First-principles data

- Ni3Al8 in C2/m, neutral Ni vacancy (next to 12 Al), 33-atom cell: HSE12s DOS near EF (about ±0.4 eV) 0.363 states/eV per atom
- CoAgAl3 in P3m1: optB86b-vdW DOS near EF (about ±0.4 eV) 0.309 states/eV per atom
- yttrium germanide (Y2Ge) in P31m, No. 157, neutral Y vacancy (V(Y)) (12-fold site), calculated in a cell of 27 atoms: HISS DOS near EF (about ±0.4 eV) 0.735 states/eV per atom
- lanthanum rhodium gallium arsenide (La2Rh4GaAs3) in C222, No. 21, Pd at the Rh position (Pd(Rh)) (site 2 of 3), substituted fraction x = 1/12: DFT (PBEsol) DOS near EF (about ±0.4 eV) 0.645 states/eV per atom
- gamma titanium monoaluminide, Lu at the Ti position (Lu(Ti)), substituted fraction x = 1/16: r2SCAN+rVV10 DOS near EF (about ±0.4 eV) 0.809 states/eV per atom
- Ga5N4As in R3m, C substituting for N (site 2 of 4), 1 in 16: HSE06 hybrid DFT DOS near EF (about ±0.4 eV) 0.048 states/eV per atom
- Ti2Hf2CN3 in P4/mmm, No. 123, Si at the C position (Si(C)), substituted fraction x = 1/4: DFT-LDA DOS near EF (about ±0.4 eV) 0.379 states/eV per atom
- BaPd6Si4 in P-6m2, Ga substituting for Si (8-fold site), 1 in 12: optB88-vdW DOS near EF (about ±0.4 eV) 0.408 states/eV per atom
- Sc5SbBi4 in Immm, No. 71, neutral Sc vacancy (V(Sc)) (site 1 of 3), calculated in a cell of 30 atoms: HSE06 hybrid DFT DOS near EF (about ±0.4 eV) 0.240 states/eV per atom
- potassium titanium tantalum oxide (K3TiTa2O9) in P-3m1, No. 164, neutral O self-interstitial (O(i)), calculated in a cell of 30 atoms: r2SCAN-L DOS near EF (about ±0.4 eV) 0.247 states/eV per atom
- V13Pd3 intermetallic in Amm2, No. 38, neutral vanadium vacancy (Vac(V)) (site 3 of 7), calculated in a cell of 32 atoms: DFT (PBEsol) DOS near EF (about ±0.4 eV) 1.108 states/eV per atom
- δ-Al3Pd2, Pb at the Pd position (Pb(Pd)), 5.56% Pb doping: r2SCAN+rVV10+SOC DOS near EF (about ±0.4 eV) 0.202 states/eV per atom
- lanthanum zinc nickel germanide (LaZnNiGe2) in I-4m2, No. 119, In at the Zn position (In(Zn)), substituted fraction x = 1/5: r2SCAN+rVV10 DOS near EF (about ±0.4 eV) 0.265 states/eV per atom
- Mo5Ag2 in I4/mmm, In substituting for Ag, 1 in 10: r2SCAN meta-GGA (remark: doubtful: the cells may differ in a second way, such as a distortion that only some of them made, so their differences needn't come from the stated change) DOS near EF (about ±0.4 eV) 0.676 states/eV per atom
- tungsten titanium tin sulfide (WTi2SnS8) in C2/m, No. 12, neutral antisite Sn on the Ti sublattice (Sn(Ti)), calculated in a cell of 36 atoms: r2SCAN+SOC DOS near EF (about ±0.4 eV) 0.319 states/eV per atom
- zirconium titanium nitride (ZrTiN2) in P4mm, No. 99, C at the N position (C(N)) (site 3 of 6), substituted fraction x = 1/24: HSE06 hybrid DFT DOS near EF (about ±0.4 eV) 0.317 states/eV per atom